{"formula": "NbAg₄", "sg": "I4/m", "xc": "BEEF-vdW", "density of states within about 0.2 eV of the Fermi level [states/eV per atom]": 1.109}
{"formula": "LuGeTe", "sg": "P4/nmm", "xc": "GGA-PBEsol", "volume [Å³/atom]": 23.0}
{"formula": "CsCoS2", "sg": "Immm", "xc": "MACE-MPA-0 (machine-learned potential)", "remark": "doubtful: it relaxed to a cell whose proportions differ from the given one's by over 8%; without LO-TO splitting", "top optical phonon [cm-1]": 311}
{"formula": "In₅GaAsPSb₄", "sg": "Cm", "xc": "HSE06", "energy of mixing from In5GaAs2Sb4 and In5GaP2Sb4 in the Cm structure [meV/atom]": -0.080}